According to r2SCAN+D3(BJ), BiGaSe2Te (P3m1) (biaxially strained by +0.8% in the (0001) plane) has an electronic density of states near the Fermi level (within about 0.2 eV) of 0.050 states/eV per atom, an energy relative to the unstrained structure of 0.979 meV/atom and a mean in-plane stress σ∥ (positive = tensile) of 0.760 GPa.
At the HLE17 level, Ca2SrBaSe8 (P422) (in the unit cell of BaSrCa2Te8) shows a computed smallest direct gap of 1.838 eV.
According to PBEsol+DMFT, Ti2S (P63/mmc) has a largest long-lived d-shell local moment in the paramagnetic state of 0.114 Bohr magnetons, a max. instantaneous d moment of 1.616 Bohr magnetons and a quasi-particle mass in units of the bare band mass of 1.200.
At the PET-MAD-S 1.6 (machine-learned potential) level, LaSrNaBr6 (P3) shows a formation energy per atom of -2.4 eV per atom.
According to EAM (force field), Pd2Fe (Pnma) (remark: without LO-TO splitting) has a highest Γ-point phonon frequency of 231 cm-1.
According to PBEsol+SOC, FeSe (P63/mmc) has an electronic density of states near the Fermi level (within about 0.2 eV) of 1.069 states/eV per atom, a highest spin moment of any atom of 2.049 Bohr magnetons and a largest orbital moment magnitude on any atom of 0.071 Bohr magnetons.
According to DFT-HSE06, Sn3CGe2 (P-4m2) (+1.5% uniaxial deformation along [001]) has an electronic density of states near the Fermi level (within about 0.4 eV) of 0.082 states/eV per atom.
At the MACE-MPA-0 (machine-learned potential) level, Fe4PtPdNi2 (Cmmm) (at 5 GPa) shows a volume per atom of 12 Å³ per atom.